DFT results

According to r2SCAN meta-GGA, Y2PdAg intermetallic (Amm2) has a mass per unit volume of 6.946 g/cm^3, a mean distance to the closest neighbouring atom of 2.952 angstrom, a length of lattice vector a of 4.686 angstrom, a lattice constant b of 3.752 angstrom, a lattice constant c of 10.66 angstrom and an average Pd-site bond length (9 nearest neighbors) of 3.010 angstrom.